First-principles data

r2SCAN-D4/SMD//B3LYP-D4 gives the splitting of Hf(OH)3-OHf(OH)3 (HfO2 model cluster) at the Hf–O bond by H2O2 (its O–O bond remaining unbroken) under aqueous conditions (plus 3 explicit H2O, etchant conc. 1 M, route beginning with attachment of the incoming group to the metal) (remark: this method missed its lab check; in ωB97M-V/SMD it lies below a neighboring minimum, so is no barrier from that side; includes the metal's uptake of water; the metal may hold too few waters; forms with a further bridge, which can be much lower, were left out) a Gibbs energy of the second transition state relative to the separated reactants (H transfer, 25 °C) of -105.8 kJ/mol and a Gibbs energy of the third transition state relative to the separated reactants (H transfer, 25 °C) of -129.0 kJ/mol.